| Compound | Symmetry | Method | Remark | Calculated Eg [eV] |
|---|---|---|---|---|
| MnU2O2Se3 | I4/mmm | HSE06 hybrid DFT | - | 0.0 |
| SrCa2Cu2Si2 | R-3m | r2SCAN meta-GGA | - | 0.0 |
| HgIn₂Te₂ | P2₁/m, monoclinic | HSE06 hybrid DFT | - | 0.0 |
| Na₂ZnTiO₄ | I4̄, tetragonal | HSE06 hybrid DFT | - | 5.2 |
| Sr2MnSb2 | Pnma | HSE06 hybrid DFT | - | 1.4 |
| C12H36AgBiI12N4 | P-1 | r²SCAN+rVV10 | - | 2.5 |
| PbC₄NH₅S₂ | P1̄, triclinic | HSE06 hybrid DFT | - | 2.9 |
| lithium dihydrogen arsenate | Pna2₁, orthorhombic | GW (G0W0 from r²SCAN) | - | 8.1 |
| C13H10Br2N2O | C2/c | HSE06 hybrid DFT | - | 4.3 |
| Ag₆AuSn | P6̄m2, hexagonal | r2SCAN meta-GGA | - | 0.0 |
| BaSr₂RhO₅ | Immm, orthorhombic | HSE06 hybrid DFT | - | 1.5 |
| RbUH₂Br₈ | P1̄, triclinic | HSE06 hybrid DFT | - | 2.8 |
| InGa₄Sn | P6/mmm, hexagonal | r2SCAN meta-GGA | - | 0.0 |
| K₂La(NO₃)₅·2H₂O | Fdd2, orthorhombic | HSE06 hybrid DFT | - | 5.6 |
| Ca₅Cr₃O₁₃ | P1, triclinic | HSE06 hybrid DFT | - | 1.3 |
| SrLu₂Se₄ | Pnma, orthorhombic | HSE06 hybrid DFT | - | 2.2 |
| Cs₂NaCeBr₆ | Fm3̄m, cubic | HSE06 hybrid DFT | - | 4.8 |
| Cs2Ti2S9 | R3 | r²SCAN+rVV10 | - | 1.2 |
| Co₂Sn₃S₃ | R3̄, rhombohedral | HSE06 hybrid DFT | - | 1.0 |
| Ga₃AsTe₃ | Pmn2₁, orthorhombic | HSE06 hybrid DFT | - | 0.7 |
| CeGdCu₂O₂Te₂ | P4mm, tetragonal | HSE06 hybrid DFT | - | 2.2 |
| C10H12I8N2Te | C2/c | HSE06 hybrid DFT | - | 1.5 |
| C11b molybdenum disilicide | - | r2SCAN meta-GGA | - | 0.0 |
| Hf₃NiPd₃As₄ | Pm, monoclinic | HSE06 hybrid DFT | - | 0.0 |
| K₃GdAs₂S₈ | C2/c, monoclinic | r²SCAN+rVV10 | - | 2.0 |
| La₂MgCo₂ | Cmmm, orthorhombic | r2SCAN meta-GGA | - | 0.0 |
| FrTl₄Cl₅ | Immm, orthorhombic | HSE06 hybrid DFT | - | 3.6 |
| ZnSnSbP | I2₁2₁2₁, orthorhombic | HSE06 hybrid DFT | - | 0.5 |
| TlPHSe₃ | C2/m, monoclinic | r²SCAN+rVV10 | - | 1.2 |
| MgNiIn₅ | P4/mmm, tetragonal | r2SCAN meta-GGA | - | 0.0 |
| PrOsH₅ | Cmcm, orthorhombic | HSE06 hybrid DFT | 4f levels left out | 2.5 |
| K₂CaThTe₄ | P2/m, monoclinic | HSE06 hybrid DFT | - | 1.9 |